Task: estimate the r2SCAN result for pure-silica chabazite (SiO2) in R-3m.
Answer: net magnetization 0.00 μB/atom

Q: What does r²SCAN+D4 give for trigonal IrTeBr in P-3m1?
A: The net magnetization is 0.00 μB/atom.

Q: What does HSEsol give for NaMgSb in P4/nmm?
A: The net magnetization is 0.00 μB/atom.

Q: What does r²SCAN+U give for Mg4Co2GeO8 in I4/mmm?
A: The net magnetization is 0.00 μB/atom.

Q: What does r2SCAN give for monoclinic RbCuCl3 in C2/c?
A: The net magnetization is 0.00 μB/atom.

Task: estimate the r²SCAN+rVV10 result for tetragonal Fr2GeRnF6 in I4/mmm.
Answer: net magnetization 0.00 μB/atom

Task: estimate the r2SCAN result for Hg11Te9 in P3m1.
Answer: net magnetization 0.00 μB/atom

Task: estimate the HSE06 result for LiLa2FeO6 in R-3.
Answer: net magnetization 0.00 μB/atom

Task: estimate the r2SCAN result for tetragonal LaWRu4Ge3 in P4/mmm.
Answer: net magnetization 0.00 μB/atom

Task: estimate the r2SCAN result for orthorhombic Y3GaS6 in Cmc21.
Answer: net magnetization 0.00 μB/atom

Task: estimate the PBE result for orthorhombic Ni2BeB2 in Cmmm.
Answer: net magnetization 0.00 μB/atom

Q: What does r²SCAN+rVV10 give for MgH5S3O11F3 in P1?
A: The net magnetization is 0.00 μB/atom.

Task: estimate the r2SCAN result for cubic BaZn in Pm-3m.
Answer: net magnetization 0.00 μB/atom

Task: estimate the PBE0 result for trigonal BaPb2F6 in P-3m1.
Answer: net magnetization 0.00 μB/atom

Q: What does r2SCAN give for LiZn2InSe4 in I-4?
A: The net magnetization is 0.00 μB/atom.

Task: estimate the r²SCANh result for monoclinic Li15Sb2As3 in C2/m.
Answer: net magnetization 0.00 μB/atom